formula, space group, system, method, remark, result
AuCu3-type GdSn3, -, -, PBEsol+U, not the ground state; doubtful, spin polarization near the Fermi level 5.70 %
bromoform (CHBr3), P63, -, HSE06+D3, -, lowest zone-center optical phonon frequency (negative if imaginary) 21.44 cm-1
Fe6Cu3PdRu2, #123, -, PBEsol, -, net magnetization 1.10 μ_B/atom
Ta2Te3, #12, "[010] axis strained by -1.5%, remaining dimensions unchanged", r2SCAN+D3(BJ), -, avg. NN distance r_NN 2.798 Å; minimum distance from Te to its nearest neighbors 2.777 Å; longest Te–X distance (X = first-shell neighbor) 2.881 Å